A (010)-oriented surface of WMoC (tungsten molybdenum carbide) [P21212] (t_film = 7.8 Å) was studied in PBE, where its mean nearest-neighbour (NN) spacing equals 2.091 Å, its height difference between the highest and lowest nuclei in the film equals 6.452 Å and its minimum atomic pair distance r_min equals 2.076 Å.
Co4IrPtNi2Si8 [Cm] was studied in PBEsol, where its ΔE_f equals -0.66 eV atom⁻¹.
Within LDA, a neutral Al vacancy in intermetallic NiAl2 [P-3m1] (27-atom simulation cell) is found to have an average DOS within approximately ±0.4 eV of the Fermi level of 0.463 states/eV per atom.
Ga2NP(11-20) surface [R3m] (t_film = 7.0 Å) was studied in optB88-vdW, where its CBM depth below vacuum equals 4.55 eV.